crystal & case & theory & remark & initial-state adsorption energy ΔE_ads (negative if energetically favourable) [eV] & energy of reaction ΔE_r (reactants and products both separated) [eV] & net energy change for adsorption plus surface reaction, starting from separated reactants and excluding product desorption [eV] & energy of desorption of the volatile reaction product [eV] \\
\hline
OH-functionalized amorphous SiO2 (4.1 groups/nm²) & reaction (O)2GaMe* + H2O → (O)2Ga(OH)* + CH4 (co-reactant's ligand exchange; following O-H* + GaMe3 → O-GaMe2* + CH4 and then O-H* + O-GaMe2* → (O)2GaMe* + CH4; the grafted Ga is bonded to two O of the surface), simulation box cross-sectional area: 1.45 nm2 & HSE06-D3(BJ)//r2SCAN+rVV10 with a ωB97M-V cluster correction & not checked against measurements; one patch of a glass that a learned potential made & -1.02 & -0.50 & -0.67 & 0.17 \\